Simulation summary

[BLYP] tetragonal BaC₂ (I4/mmm): E_form = -0.15 eV per atom; vs expt.: formation enthalpy = -18 kcal/mol, or -0.26 eV/atom (298 K)